First-principles data

α-Si$_3$N$_4$, [1$\bar{1}$00] axis strained uniaxially by -2% by DFT-PBEsol → average lateral strain 0.519 %
h-BN, [1$\bar{1}$00] axis strained uniaxially by +1.6% by rev-vdW-DF2 → average lateral strain -0.112 %
TaSiC2 [P3m1], -3.6% uniaxial strain along [0001] by DFT-PBEsol → average lateral strain 1.088 %
In$_5$GaP$_6$ [P3m1], [0001] axis strained uniaxially by -1.5% by DFT-PBEsol → average lateral strain 0.364 %
SnS2 [I4/m], -0.75% uniaxial strain along [001] by DFT-PBEsol → average lateral strain 0.330 %
InGaZnO4 [R3m], -2.4% uniaxial strain along [0001] by DFT-PBEsol → average lateral strain 0.827 %
yuanjiangite (AuSn), [1$\bar{1}$00] axis strained uniaxially by +1% by DFT-PBE → average lateral strain -0.455 %
Mn$_3$Fe$_3$GaSi [R3m], [0001] axis strained uniaxially by +1% by DFT-PBE (remark: doubtful) → average lateral strain -0.168 %
stannite Cu2MnSnS4 [I-42m], -1.5% uniaxial strain along [100] by DFT-PBE (remark: doubtful) → average lateral strain 0.641 %
NiAg$_3$ [P4/mmm], [110] axis strained uniaxially by -1.5% by DFT-PBEsol → average lateral strain 0.648 %
Hf$_4$Ti$_3$N$_7$ [R$\bar{3}$m], [0001] axis strained uniaxially by +1.5% by DFT-r2SCAN → average lateral strain -0.412 %
ordered MoS$_{1.5}$Se$_{0.5}$ [P3m1], [1$\bar{1}$00] axis strained uniaxially by +3.6% by PBE+D3(BJ) → average lateral strain -0.628 %